formula; symmetry; method; B_0 [GPa]
HfVSe₂Te₂; P2/m; rVV10; 35
Pb₃SrO₄; Pm-3m; DFT (LDA); 113
RuPtCuAl₃; I4/mmm; hybrid DFT (HSE06); 181
In₄GaPSb₄; R3m; DFT (r2SCAN); 48
CaMgAu₂Al; I-4m2; MACE-MPA-0 (machine-learned potential); 60
WTa₂V₃C₃; P3m1; DFT (PBEsol); 260
RuNi₂Ag; R-3m; DFT (PBEsol); 207
Zr₂TiOs₃; P-3m1; PET-OMAD-S (machine-learned potential); 214